Simulation summary

With r2SCAN, we obtain for an interstitial H atom (H_i) in Ni4LuAs2 (#136) a binding energy of an extra hydrogen atom to the host lattice of -0.06 eV, an excess volume of the cell with one added H atom over the pristine cell of 3.9 Å³ and a total magnetic moment of the cell with one extra H atom relative to the pristine cell of 0.00 Bohr magnetons. Calculations on a (10-10)-oriented Mg7Ba2 surface (#166) with r²SCAN+rVV10 yield a γ_surf of 0.68 J m⁻². Calculations on NpEr2O6 (#136) with r²SCAN+U yield a ρ of 8.64 g cm⁻³ and a ΔE vs. competing phases of 4 meV atom⁻¹. With r2SCAN, we obtain for Pt8Ga7Sn9 (F-43m) (no spin) a formation energy of -0.53 eV per atom. With an optimally tuned hybrid (PBE-based, with a spin-orbit correction), we obtain for ZnCu2Sr2O2S2 (#139) a calculated lowest direct band gap minus fundamental band gap from the optimally tuned hybrid of 0.11 eV. Calculations on AlIn2N3 (#36) with r2SCAN yield an incompressibility of 162 GPa. Calculations on SrTeO4 (#60) with r2SCAN yield a magnetic moment of 0.00 μ_B/atom. Calculations on the (11-20) surface of La8Ti8NbSb7O48 (P312) with r2SCAN (remark: perhaps lowered by a distortion) yield a γ_surf of 1.64 J m⁻².